Simulation summary

Calculations on CdZnSn2O6 in R3 (-0.5% uniaxial strain along [11-20]) with GGA-PBEsol yield an energy difference ΔE with respect to the unstrained lattice of 0.224 meV atom⁻¹ and a uniaxial tensile stress (negative in compression) of -0.945 GPa.
With LDA, we obtain for AlBAs2 in R3m ([0001] axis strained uniaxially by +3%) an energy difference ΔE with respect to the unstrained lattice of 10.53 meV atom⁻¹ and a uniaxial tensile stress (negative in compression) of 6.248 GPa.
Calculations on Ir2Ni2SiGe3 in Pm (under biaxial strain of +3% in the (001) plane, other dimensions fixed) with PET-OMAD-S (machine-learned potential) yield an energy difference ΔE with respect to the unstrained lattice of 28.95 meV atom⁻¹ and a direction-averaged in-plane stress σ_ip (positive for tension) of 10.31 GPa.
Calculations on In2GaAlSbAs3 in Pmm2 (+1% uniaxial strain along [010]) with PET-OMAD-S (machine-learned potential) yield an energy difference ΔE with respect to the unstrained lattice of 0.578 meV atom⁻¹ and a uniaxial tensile stress (negative in compression) of 0.702 GPa.
Calculations on Mg3Zn5O8 in Pm (+2% [001] uniaxial strain, lateral dimensions fixed) with MACE-MPA-0 (machine-learned potential) yield an energy difference ΔE with respect to the unstrained lattice of 2.664 meV atom⁻¹ and a uniaxial tensile stress (negative in compression) of 3.408 GPa.
With SevenNet-0+D3(BJ) (machine-learned potential), we obtain for Sc5AlN6 in C2/m ([100] axis strained uniaxially by -0.5%) an energy difference ΔE with respect to the unstrained lattice of 0.258 meV atom⁻¹ and a uniaxial tensile stress (negative in compression) of -1.550 GPa.
With GGA-PBE, we obtain for In2GaAlN4 in Pc (under biaxial strain of +1.6% in the (001) plane, other dimensions fixed) an energy difference ΔE with respect to the unstrained lattice of 7.660 meV atom⁻¹ and a direction-averaged in-plane stress σ_ip (positive for tension) of 5.507 GPa.
With r²SCAN, we obtain for NbP in I41md (-1.6% uniaxial strain along [110]) an energy difference ΔE with respect to the unstrained lattice of 5.090 meV atom⁻¹ and a uniaxial tensile stress (negative in compression) of -6.240 GPa.
Calculations on TiCoPtAl in Pmmm (ε_biax = -0.8% in the (001) plane) with MACE-MPA-0 (machine-learned potential) yield an energy difference ΔE with respect to the unstrained lattice of 1.435 meV atom⁻¹ and a direction-averaged in-plane stress σ_ip (positive for tension) of -2.114 GPa.
With PET-OMAD-S (machine-learned potential), we obtain for Ti2GaAl in Pmmm (under biaxial strain of +2% in the (001) plane, other dimensions fixed) an energy difference ΔE with respect to the unstrained lattice of 9.783 meV atom⁻¹ and a direction-averaged in-plane stress σ_ip (positive for tension) of 4.861 GPa.
Calculations on C5Si7 in P3m1 (strained +5.4% in shear between [1-100] and [0001]) with Tersoff (force field) yield an energy difference ΔE with respect to the unstrained lattice of -86.05 meV atom⁻¹ and a shear stress of 6.050 GPa.
Calculations on Rb4TiPtBr12 in P-3m1 (ε_biax = +0.8% in the (0001) plane) with CHGNet 0.3.0+D3(BJ) (machine-learned potential) yield an energy difference ΔE with respect to the unstrained lattice of 0.375 meV atom⁻¹ and a direction-averaged in-plane stress σ_ip (positive for tension) of 0.231 GPa.
Calculations on Ga2Al2GeO8 in Cm ([001] axis strained uniaxially by +2%) with GGA-PBEsol yield an energy difference ΔE with respect to the unstrained lattice of 3.014 meV atom⁻¹ and a uniaxial tensile stress (negative in compression) of 4.803 GPa.
With LDA, we obtain for GaAl3O6 in R3 (-1.5% biaxial strain in the (0001) plane) an energy difference ΔE with respect to the unstrained lattice of 7.016 meV atom⁻¹ and a direction-averaged in-plane stress σ_ip (positive for tension) of -8.951 GPa.
With PET-MAD-S 1.6 (machine-learned potential), we obtain for rhombohedral elemental bismuth (ε_biax = +1.5% in the (0001) plane) an energy difference ΔE with respect to the unstrained lattice of 2.561 meV atom⁻¹ and a direction-averaged in-plane stress σ_ip (positive for tension) of 0.770 GPa.
With EAM (force field), we obtain for L12 AuCu3 ([001] axis strained uniaxially by +3%) an energy difference ΔE with respect to the unstrained lattice of 3.391 meV atom⁻¹ and a uniaxial tensile stress (negative in compression) of 2.881 GPa.
Calculations on Nb4AsP3 in C2 (ε_biax = -0.8% in the (001) plane) with GGA-PBEsol yield an energy difference ΔE with respect to the unstrained lattice of 3.089 meV atom⁻¹ and a direction-averaged in-plane stress σ_ip (positive for tension) of -3.765 GPa.
Calculations on Hf5NbC6 in C2/m (ε_biax = +2% in the (001) plane) with MACE-MPA-0 (machine-learned potential) yield an energy difference ΔE with respect to the unstrained lattice of 18.18 meV atom⁻¹ and a direction-averaged in-plane stress σ_ip (positive for tension) of 11.38 GPa.
With GGA-PBE, we obtain for β-TaNO ([100] axis strained uniaxially by +1%) an energy difference ΔE with respect to the unstrained lattice of 1.015 meV atom⁻¹ and a uniaxial tensile stress (negative in compression) of 3.165 GPa.
Calculations on Ti2CN in P4/mmm (ε_biax = +2% in the (001) plane) with MACE-MPA-0 (machine-learned potential) yield an energy difference ΔE with respect to the unstrained lattice of 16.14 meV atom⁻¹ and a direction-averaged in-plane stress σ_ip (positive for tension) of 12.50 GPa.
Calculations on Hf3ZrO8 in P-4m2 (-1% biaxial strain in the (100) plane) with PET-MAD-S 1.6 (machine-learned potential) yield an energy difference ΔE with respect to the unstrained lattice of 2.131 meV atom⁻¹ and a direction-averaged in-plane stress σ_ip (positive for tension) of -3.190 GPa.
With PET-MAD-S 1.6+D3(BJ) (machine-learned potential), we obtain for AgBiO2 in R-3m (ε_biax = +0.5% in the (0001) plane) an energy difference ΔE with respect to the unstrained lattice of 0.338 meV atom⁻¹ and a direction-averaged in-plane stress σ_ip (positive for tension) of 0.591 GPa.
Calculations on Cu2GaAlO4 in P-3m1 (ε_biax = +1.2% in the (0001) plane) with GGA-PBEsol yield an energy difference ΔE with respect to the unstrained lattice of 2.595 meV atom⁻¹ and a direction-averaged in-plane stress σ_ip (positive for tension) of 3.546 GPa.
With GFN1-xTB (tight binding), we obtain for Co3NiSi4 in R3 ([0001] axis strained uniaxially by +2.4%) an energy difference ΔE with respect to the unstrained lattice of 2.301 meV atom⁻¹ and a uniaxial tensile stress (negative in compression) of 2.562 GPa.